Calculated properties

[r²SCAN+rVV10] amorphous GeS2, reaction S-S + NH3 → S-NH2 + H-S of one molecule with one S-S bond, at one 2.06 Å bond picked as typical, with the attacked S bonded to 2 S, and the leaving S to 1 S and 1 Ge at an angle of 96° to the bond, in the product (remark: a learned potential made the glass): internuclear distance r(S–S), attacked atom to leaving atom = 3.12 Å, interatomic distance from the attacked S center to the N of the reacting molecule = 1.73 Å, interatomic distance between the reacting molecule's N and the migrating H = 4.31 Å, d(S_leaving–H_transferred) = 1.35 Å